Calculated properties

ordered Hf0.5Ti0.5Se2, two-dimensional crystal, biaxial strain ε_∥ = +0.75% by DFT-PBE => ionization potential (IP) 5.33 eV
Mn3Sn (space group I4/mmm), biaxially strained by +2.4% in the (001) plane by DFT-PBEsol => out-of-plane strain ε_⊥ for the (001) orientation -2.496 %
ordered Sn0.25Si0.75C (space group Amm2), uniaxially strained by +0.8% along [100] by SevenNet-l3i5 (machine-learned potential) (remark: without LO-TO splitting) => highest optical phonon frequency at Γ 804 cm-1
Pb2HgSTe2 (space group P3m1) by DFT-PBEsol (remark: doubtful) => electron effective mass m* 0.09 mₑ
Hf3VAlSi3 (space group Pm) by PW91 => computed VBM–CBM gap 0.00 eV
HfSi2Ge3 (space group P3m1) by DFT-PBEsol => average volume per atom 23.4 Å3/atom
CoNiCuAl3 (space group Cmcm) by r²SCAN+rVV10 => enthalpy of formation -0.29 eV per atom
BiRuTi2O6 (space group R3) by SevenNet-0 (machine-learned potential) => K_0 127 GPa
HfIr3Rh3As4 (space group Amm2), biaxially strained by +1% in the (100) plane by DFT-PBEsol => density of states N(E) averaged over approximately E_F ± 0.4 eV 0.510 states/eV per atom
Dy2Co17B3 (space group R-3m) by DFT-PBE => average volume per atom 11.9 Å3/atom
BSb (space group F-43m) by DFT-PBE => average volume per atom 18.4 Å3/atom
AuLi7O4 (space group R-3m), under 16 GPa pressure by DFT-PBE => (V − V_0)/V_0 -18.73 %